Simulation summary

1. NbZrCN in P4/mmm, at 16 GPa: DFT-PBEsol dilatation ΔV/V -4.850 %
2. As$_3$N$_5$ in No. 44, -1.2% biaxial strain in the (100) plane: DFT (r2SCAN) m$_e$* 0.26 mₑ
3. ScBiFe2O6 in R3, +4.5% biaxial strain in the (0001) plane: DFT-PBEsol (remark: doubtful: the run may have ended in a false, metastable or unconverged electronic or spin state) D(E) averaged from about 0.2 eV below to about 0.2 eV above E$_F$ 0.527 states/eV per atom, spin polarization near the Fermi level -31.31 %, maximum local spin moment 3.764 Bohr magnetons, E$_{strained}$ − E$_{unstrained}$ 50.22 meV per atom, average of the two in-plane principal stresses (tension taken as positive) 7.814 GPa
4. ordered RbTa$_{0.5}$Nb$_{0.5}$O$_3$ in No. 123: HSE06@PBE computed bandgap 3.3 eV
5. HfSnS4 in Cmmm: DFT-PBE D(E) averaged from about 0.2 eV below to about 0.2 eV above E$_F$ 0.074 states/eV per atom
6. GaTlPAs in No. 25, +1.5% biaxial strain in the (001) plane: AM05 average volume per atom 26 Å³/atom
7. MgSO in No. 160, +1.6% biaxial strain in the (0001) plane: DFT-PBEsol E$_{strained}$ − E$_{unstrained}$ 3.128 meV per atom, average of the two in-plane principal stresses (tension taken as positive) 2.267 GPa
8. Zn$_2$HgTe$_3$ in No. 186: DFT-PBE heat of formation -0.5 eV per atom